According to G0W0@r²SCAN, Mg$_{2}$SnGeP$_{4}$ (space group #82) has a calculated E$_{g}$,dir − E$_{g}$ (G0W0, no excitonic effects) of 0.00 eV.
At the G0W0@r²SCAN level, rhombohedral LaOF (space group R-3m) shows a calculated E$_{g}$,dir − E$_{g}$ (G0W0, no excitonic effects) of 0.00 eV.
At the G0W0@r²SCAN level, LaSbO$_{3}$ (space group #11) shows a calculated E$_{g}$,dir − E$_{g}$ (G0W0, no excitonic effects) of 0.05 eV.
At the G0W0@r²SCAN level, barium magnesium tantalate (Ba$_{3}$MgTa$_{2}$O$_{9}$) (space group #164) shows a calculated E$_{g}$,dir − E$_{g}$ (G0W0, no excitonic effects) of 0.25 eV.
At the G0W0@r²SCAN level, titanium nitrate (Ti(NO$_{3}$)$_{4}$) (space group #14) shows a calculated E$_{g}$,dir − E$_{g}$ (G0W0, no excitonic effects) of 0.02 eV.
According to G0W0@r²SCAN, BaHf(BO$_{3}$)$_{2}$ (space group #167) has a calculated E$_{g}$,dir − E$_{g}$ (G0W0, no excitonic effects) of 0.00 eV.
At the G0W0@r²SCAN level, Ag$_{3}$Hg$_{2}$In$_{3}$Te$_{8}$ (space group #81) shows a calculated E$_{g}$,dir − E$_{g}$ (G0W0, no excitonic effects) of 0.00 eV.